Calculated properties

* IrO2 (iridium oxide) (P42/mnm, No. 136), Ru in solid solution, rich limits from the elemental reference phases or the onset of spontaneous vacancy formation, neglecting secondary compound phases: r2SCAN (remark: this method missed its lab check; this route is in doubt) Q (V_Ir mechanism, equilibrium, Ir-rich, from the most stable site) 8.60 eV, Q (V_Ir mechanism, equilibrium, O-rich, from the most stable site) 5.74 eV